{"formula": "surface reaction AlH(CH3)2Cl* + RuCl3* ⟶ Ru(CH3)Cl3* + AlH(CH3)Cl* on the Al/Ru-terminated RuAl(110) slab", "xc": "rev-vdW-DF2", "remark": "this method missed its lab check; only an estimate, as no saddle converged", "activation barrier from the separately adsorbed reactants [eV]": 0.33}
{"formula": "OCHCH2CO* + O* -> OCCH2CO* + OH* on Ir (100)", "xc": "RPBE//rev-vdW-DF2", "activation barrier from the separately adsorbed reactants [eV]": 0.79}
{"formula": "CHCCH(O)CHCCH* + O* -> CHCCHCH(O)CC* + OH* on Rh (100)", "xc": "rev-vdW-DF2", "remark": "this method missed its lab check", "activation barrier from the separately adsorbed reactants [eV]": 1.49}
{"formula": "the reaction SiCH3* + H* → CH4* + Si* on Si/Ti-terminated Ti5Si3(0001)", "xc": "r2SCAN+rVV10//rev-vdW-DF2", "remark": "the same calculation in rev-vdW-DF2 missed its lab check; run without spin, with rev-vdW-DF2's change with spin added; the program warned about an electronic state; a stray imaginary mode, so a lower structure may lie near; a lower path, on which other bonds change too, may exist; a much lower path may exist", "activation barrier from the separately adsorbed reactants [eV]": 4.12}
{"formula": "surface step SiH4* + Br* ⟶ SiH3* + HBr* on Mo5Si3(110) terminated by Si", "xc": "r2SCAN+rVV10//rev-vdW-DF2", "remark": "the same calculation in rev-vdW-DF2 missed its lab check", "activation barrier from the separately adsorbed reactants [eV]": 1.98}
{"formula": "W(CH3)6* + O* -> W(CH2)(CH3)5* + OH* on W (110)", "xc": "RPBE//rev-vdW-DF2", "activation barrier from the separately adsorbed reactants [eV]": 1.36}
{"formula": "reaction MoCp(CO)2(NO)* + O* → MoCp(CO)(NO)* + CO2* on Mo(110) precovered with 11.4 O per nm²", "case": "1.75 nm² cell", "xc": "rev-vdW-DF2", "remark": "this method missed its lab check on clean surfaces' barriers; the layer rearranges into a higher form than its reference, and a lower one may exist; the layer rearranges into a lower form than its reference; the layer has a lower arrangement that the search missed", "activation barrier from the separately adsorbed reactants [eV]": 2.15}
{"formula": "reaction of adsorbed Co(tmeda)Cl2 with adsorbed SiCl3 to give adsorbed Co(tmeda)Cl and adsorbed SiCl4 on Si-terminated CoSi2(111)", "case": "tmeda: tetramethylethylenediamine", "xc": "r2SCAN+rVV10//rev-vdW-DF2", "remark": "the same calculation in rev-vdW-DF2 missed its lab check; close to its periodic image, so may depend on the cell's size; further bonds break past the saddle; the top lies below the separated reactants or products", "activation barrier from the separately adsorbed reactants [eV]": 0.41}
{"formula": "the reaction HfCpCl3* + H* → HfCpCl2* + HCl* on Hf/N-terminated HfN(100)", "xc": "optB88-vdW//rev-vdW-DF2", "remark": "the same calculation in rev-vdW-DF2 missed its lab check; freeing the products takes more than this barrier; only an estimate, as no saddle converged; a reactant or product has no intact minimum", "activation barrier from the separately adsorbed reactants [eV]": 2.80}
{"formula": "reaction Ru(chd)(CO)3* + O* → Ru(CO)3* + cyclo[CH(O)CH2CH2CHCHCH]* on Ru(10-15)", "case": "chd: 1,3-cyclohexadiene", "xc": "rev-vdW-DF2", "remark": "this method missed its lab check; the barrier may be far too high, as the path may not begin at the reactant's lowest pose; only an estimate, as no saddle converged", "activation barrier from the separately adsorbed reactants [eV]": 2.96}
{"formula": "reaction Cu(hfac)* + H* → Cu* + Hhfac* on Al/Cu-terminated θ-CuAl2(101)", "case": "Hhfac: hexafluoroacetylacetone (enol), hfac: hexafluoroacetylacetonate", "xc": "RPBE//rev-vdW-DF2", "remark": "the saddle is only one stage's, and another may be higher; a lower path, on which other bonds change too, may exist; the barrier may be far too high, as the path may not begin at the reactant's lowest pose; DFT didn't follow the whole path", "activation barrier from the separately adsorbed reactants [eV]": 2.14}
{"formula": "the reaction cyclo[C(O)CCH2CH2CHCCH2CH2]* + O* → cyclo[C(O)CCHCH2CHCCH2CH2]* + OH* on Pt(111)", "xc": "r2SCAN+rVV10//rev-vdW-DF2", "remark": "the same calculation in rev-vdW-DF2 missed its lab check", "activation barrier from the separately adsorbed reactants [eV]": 1.16}